{"formula": "Zn3VNb2Ti6", "sg": "Cmmm", "xc": "r2SCAN", "remark": "without LO-TO splitting", "highest zone-center phonon frequency [cm-1]": 260}
{"formula": "CaCoSn", "sg": "P4/nmm", "xc": "HSE06", "formation energy [eV/atom]": -0.46}
{"formula": "Ca2LiSbO", "sg": "P4/mmm", "xc": "r2SCAN", "mean electron effective mass [m_e]": 0.16}
{"formula": "WRuCoNi", "sg": "Pmmm", "case": "+1% biaxial strain in the (001) plane", "xc": "PBEsol", "calculated band gap [eV]": 0.00}
{"formula": "NiRuSc2", "sg": "P4/mmm", "case": "under an applied pressure of 20 GPa", "xc": "PBEsol+DMFT", "largest lasting moment of a d shell in the paramagnet [μB]": 0.043, "largest instantaneous moment of a d shell [μB]": 1.414, "mass enhancement of the quasiparticles": 1.067}
{"formula": "GaYCO", "sg": "R-3m", "case": "-1.5% uniaxial strain parallel to [1-100]", "xc": "r2SCAN", "volume [Å³/atom]": 13.5}
{"formula": "TlMgI3", "sg": "P2_1/m", "xc": "LDA", "hole mass (harmonic mean over directions) [m_e]": 0.436}
{"formula": "Cd2OSe", "sg": "P3m1", "case": "under an applied pressure of 1 GPa", "xc": "BLYP", "volume [Å³/atom]": 23.7}
{"formula": "SnZrS2Te2", "sg": "P3m1", "case": "+1.5% [11-20] uniaxial strain, lateral dimensions fixed", "xc": "rVV10", "remark": "without LO-TO splitting", "highest zone-center phonon frequency [cm-1]": 277}
{"formula": "Ag2Au2Br3Cl5", "sg": "P1", "xc": "HSE06+D3(BJ)", "calculated band gap [eV]": 1.77}
{"formula": "Pt2Rh2V3Ti", "sg": "Fmmm", "xc": "HSE06", "volume [Å³/atom]": 13.8}
{"formula": "Sc2O2Se", "sg": "P-3m1", "case": "-2% uniaxial strain along [0001]", "xc": "MS-PBEl", "energy relative to the unstrained cell [meV/atom]": 3.700, "uniaxial stress, positive in tension [GPa]": -3.843}
{"formula": "Ag2TeI6", "sg": "R-3", "xc": "HSE06+D3(BJ)", "formation energy [eV/atom]": -0.51}
{"formula": "CuLuSi", "sg": "P6_3mc", "case": "+3% (0001) biaxial strain", "xc": "HSE06", "lowest optical phonon at the zone centre (negative if imaginary) [cm⁻¹]": 95.13}
{"formula": "AlGaIn2N2P2", "sg": "Amm2", "xc": "r2SCAN", "mean distance from In to its 4 nearest neighbours [Å]": 2.351}
{"formula": "ScZnGaGe", "sg": "Pmmm", "xc": "MACE-MPA-0 (machine-learned potential)", "lowest optical phonon at the zone centre (negative if imaginary) [cm⁻¹]": 101.4}
{"formula": "LiGdPtGe2", "sg": "I-4m2", "xc": "r²SCAN+SOC", "density of states within about 0.2 eV of the Fermi level [states/eV per atom]": 0.325, "largest spin moment on one atom [μB]": 6.815, "largest orbital moment on one atom, in size [μB]": 0.009}
{"formula": "ordered Ge0.25Sn0.625Si0.125", "sg": "Cmm2", "xc": "HSE06", "density of states within about 0.4 eV of the Fermi level [states/eV per atom]": 0.058, "energy of mixing from GeSi3 and GeSn3 in the Cmme structure [meV/atom]": 44.20}
{"formula": "TiNi6Cd", "sg": "P4/mmm", "xc": "N12", "volume [Å³/atom]": 11.9}
{"formula": "SnIn3AgAu", "sg": "Pmm2", "case": "under an applied pressure of 1.5 GPa", "xc": "GAM", "density of states within about 0.2 eV of the Fermi level [states/eV per atom]": 0.396}
{"formula": "ZrTeH2", "sg": "R3m", "xc": "HSE06", "calculated band gap [eV]": 0.67}
{"formula": "ZnCdMgSe3", "sg": "R3m", "xc": "HSE06", "density [g/cm³]": 4.646, "mean distance to the nearest neighbour [Å]": 2.540, "lattice constant a [Å]": 4.192, "lattice constant c [Å]": 30.94, "mean distance from the Se site to its 4 nearest neighbours [Å]": 2.572}
{"formula": "PbSnHf4As6", "sg": "I-42m", "xc": "HSE06", "formation energy [eV/atom]": -0.62}
{"formula": "Al2Pt2Ir", "sg": "P-3m1", "case": "under an applied pressure of 20 GPa", "xc": "PET-OMAD-S (machine-learned potential)", "remark": "without LO-TO splitting", "highest zone-center phonon frequency [cm-1]": 424}
{"formula": "AlCo3ZrY", "sg": "R3m", "xc": "HSE06", "density of states within about 0.4 eV of the Fermi level [states/eV per atom]": 0.468, "highest zone-centre vibration of the computed cell [cm⁻¹]": 402.2, "energy of mixing from Zr2Co3Al and Y2Co3Al in the R-3m structure [meV/atom]": 22.99}
{"formula": "K4H4TeS3", "sg": "P1", "xc": "vdW-DF3-opt2", "remark": "doubtful: it includes the strain energy of another functional's geometry", "formation energy [eV/atom]": -0.66}
{"formula": "TlCaO6I", "sg": "P312", "xc": "SevenNet-0+D3(BJ) (machine-learned potential)", "formation energy [eV/atom]": -1.26}
{"formula": "GeB2ZrS3O3", "sg": "P1", "xc": "HSE06", "mean electron effective mass [m_e]": 1.78}
{"formula": "MnCa2TeO6", "sg": "Fm-3m", "xc": "HSE06", "remark": "not the ground state", "density [g/cm³]": 4.768, "mean distance to the nearest neighbour [Å]": 2.095, "lattice constant a [Å]": 7.936, "mean distance from the Ca site to its 12 nearest neighbours [Å]": 2.807}
{"formula": "NiAgCu3", "sg": "R3m", "xc": "PBEsol", "formation energy [eV/atom]": 0.12}
{"formula": "CdGePSb", "sg": "I212121", "xc": "PBEsol", "lowest optical phonon at the zone centre (negative if imaginary) [cm⁻¹]": 41.16}
{"formula": "Fe2Mn3Ni", "sg": "C2/m", "case": "on the lattice of Fe2Pd3Ni", "xc": "PBEsol", "density of states within about 0.2 eV of the Fermi level [states/eV per atom]": 1.889, "spin polarisation near the Fermi level [%]": 7.26, "largest spin moment on one atom [μB]": 2.964}